Computed values

- rhombohedral InCu3O2 in R-3m, #166: r²SCAN E_form -0.5 eV atom⁻¹
- Ti2AlC MAX phase in P63/mmc: PET-OMAD-S (machine-learned potential) E_form -0.8 eV atom⁻¹